Computed values

## AlRh3Y2 in #166
GGA-PBEsol results
c33: 247.0 GPa
c44: 30.79 GPa
Drude plasma energy ħω_p averaged over directions: 4.060 eV
ab-plane unscreened plasma frequency: 3.332 eV
Drude ħω_p (c-axis component): 5.220 eV
ρ0λ averaged over transport directions: 15.92 10⁻¹⁶ Ω m²

## N4Ta2TiW in #156
GGA-PBEsol results
c33: 799.2 GPa
c44: 223.9 GPa
polycrystalline Poisson's ratio ν (Hill average): 0.220
longitudinal sound velocity vl (polycrystalline): 7.109 km/s
transverse sound velocity vt of the polycrystalline aggregate: 4.258 km/s
Debye temperature ΘD from the average sound velocity: 646.7 K

## O2SrZn in #152
HISS results
c33: 145.8 GPa
c44: 38.24 GPa
frequency of the highest optical mode at Γ in the computed cell: 670.5 cm^-1
polycrystalline Poisson's ratio ν (Hill average): 0.347
longitudinal sound velocity vl (polycrystalline): 5.532 km/s
transverse sound velocity vt of the polycrystalline aggregate: 2.675 km/s

## Ag6TaNbS8 in P-4m2
GGA-PBEsol results
c33: 64.94 GPa
c44: 9.25 GPa
polycrystalline Poisson's ratio ν (Hill average): 0.290
longitudinal sound velocity vl (polycrystalline): 3.231 km/s
transverse sound velocity vt of the polycrystalline aggregate: 1.757 km/s
Debye temperature ΘD from the average sound velocity: 196.3 K

## ordered Hf0.5Zr0.5SeTe in #164
rVV10 results
c33: 44.66 GPa
c44: 12.42 GPa
polycrystalline Poisson's ratio ν (Hill average): 0.233

## YZrPb in P4/nmm
GGA-PBEsol results
c33: 154.7 GPa
c44: 34.24 GPa
polycrystalline Poisson's ratio ν (Hill average): 0.311
longitudinal sound velocity vl (polycrystalline): 3.819 km/s
transverse sound velocity vt of the polycrystalline aggregate: 2.001 km/s
Debye temperature ΘD from the average sound velocity: 225.1 K

## BrCaCl2SbSr2 in #123
GGA-PBEsol results
c33: 90.22 GPa
c44: 13.12 GPa
frequency of the highest optical mode at Γ in the computed cell: 243.7 cm^-1
polycrystalline Poisson's ratio ν (Hill average): 0.242
longitudinal sound velocity vl (polycrystalline): 4.039 km/s
transverse sound velocity vt of the polycrystalline aggregate: 2.357 km/s

## Al3PdSr in #107
GGA-PBEsol results
c33: 119.8 GPa
c44: 42.03 GPa
Drude plasma energy ħω_p averaged over directions: 5.436 eV
ab-plane unscreened plasma frequency: 5.494 eV
Drude ħω_p (c-axis component): 5.320 eV
ρ0λ averaged over transport directions: 12.35 10⁻¹⁶ Ω m²